Simulation summary

Within r2SCAN, the (211) surface plane of WNiBe [Imma] (spin-restricted) is found to have a work function of 4.4 eV.

Mg4SnAs4 [Pnma] was studied in HSE06, where its theoretical least direct gap equals 1.34 eV.